First-principles data

KGaZrCl6 [No. 102] | r2SCAN+rVV10 | m*_DOS (electrons) 13 m_0 | conduction-band effective DOS at room temperature 1.2e+21 cm⁻³ | energy offset of the second conduction band from the first 0.00 eV | hole eff. mass 3.0 m_0 | hole DOS mass m_dh 7.5 m_0 | effective density of states in the valence band at room temperature 5.1e+20 cm⁻³
C16H16Cl2N4 [No. 2] | r2SCAN+rVV10 | m*_DOS (electrons) 4.8 m_0 | conduction-band effective DOS at room temperature 2.6e+20 cm⁻³ | energy offset of the second conduction band from the first 0.08 eV | hole eff. mass 33 m_0 | hole DOS mass m_dh 14 m_0 | effective density of states in the valence band at room temperature 1.3e+21 cm⁻³